Simulation summary

With r²SCAN, we obtain for N on O's site next to a vacancy of O in monoclinic HfO2 (space group P21/c) (remark: the host may rearrange around N_O–v_O(+5)) a (5+/4+) level relative to the valence band maximum of 0.14 eV.
Calculations on the (11-2) facet of AlAu<sub>4</sub>Mg (space group #12) (AlAu4Mg-terminated, with AlAu4Mg beneath) with r²SCAN yield a surface formation energy of 0.83 J m⁻².